Calculated properties

Q: What does r2SCAN meta-GGA give for the (02-21) surface of CoMnTe2 (space group P-3m1)?
A: The vacuum work function is 4.75 eV.

Q: What does r2SCAN meta-GGA give for the La2Re2O(100) surface (space group Fd-3m)?
A: The vacuum work function is 3.41 eV.

Task: estimate the r2SCAN meta-GGA result for the Ta2WB2(201) surface (space group P4/mbm).
Answer: vacuum work function 4.60 eV

Task: estimate the r2SCAN meta-GGA result for the ScTa4Ge3(100) surface (space group I4/mcm).
Answer: vacuum work function 3.79 eV